r²SCAN+D3(BJ)-ATM run on CdZn2STe2 (No. 119) finished: mh* (harmonic average over directions) = 0.256 mₑ
r²SCAN+rVV10 run on ordered CaTlSBr0.75Cl0.25 (No. 160) finished: mh* (harmonic average over directions) = 0.596 mₑ, ΔE_mix vs. R3m CaTlSCl and R3m CaTlSBr = 0.514 meV atom⁻¹
BEEF-vdW run on Sr6Te5Se (C2/m) finished: mh* (harmonic average over directions) = 0.386 mₑ
r²SCAN run on ordered Cs1.5Rb0.5PdH2 (No. 38) (remark: doubtful) finished: mh* (harmonic average over directions) = 3.272 mₑ
r²SCAN run on ordered Mg0.4Cd0.6Se0.4Te0.6 (No. 8) (remark: doubtful) finished: mh* (harmonic average over directions) = 0.538 mₑ
GGA-PBEsol run on ordered SrS0.8Se0.2 (No. 12) finished: mh* (harmonic average over directions) = 0.488 mₑ, GH = 33.37 GPa, VRH-averaged elastic modulus E = 82.32 GPa, Poisson's ratio (Voigt–Reuss–Hill average) = 0.233, longitudinal sound speed in the polycrystalline material = 4.935 km/s
r²SCAN run on Li4Tl2Al2Se5S3 (P1) finished: mh* (harmonic average over directions) = 0.666 mₑ
r²SCAN run on Pb2SnSSe2 (No. 164) (remark: doubtful: the gap is so narrow that the bands may be inverted) finished: mh* (harmonic average over directions) = 0.099 mₑ
LDA run on SnTeS4 (No. 12), 2D sheet, 1 layer finished: mh* (harmonic average over directions) = 0.477 mₑ
r²SCAN run on Sc2GaF9 (No. 164) (remark: doubtful) finished: mh* (harmonic average over directions) = 3.199 mₑ
LAK run on K2LiAg3V2O8 (No. 81) (remark: doubtful) finished: mh* (harmonic average over directions) = 1.881 mₑ
r²SCAN+rVV10 run on Pd3Zn2O8 (No. 12) finished: mh* (harmonic average over directions) = 2.683 mₑ